Computed values

formula, system, method, remark, O K-edge absorption onset shift relative to the same atom without the defect [eV], change in oxygen K-edge X-ray absorption centroid energy from that of the same atom without the defect [eV]
InGaZnO4 in a low-density amorphous state at 4.75 g/cm³, "O atom (of a hydroxyl; neighbours Zn at 2.05 Å (which has 5 O), In at 2.21 Å (5 O), In at 2.37 Å (6 O); H at 0.981 Å; 0.98 Å from the defect) at interstitial H (charge +1; as a hydroxyl; nearest metals In at 2.6 Å, In at 2.6 Å, Zn at 2.8 Å, In at 2.8 Å and Zn at 3.0 Å)", r2SCAN with half a core hole, such values missed their lab check; a learned potential made the glass, 1.94, 1.20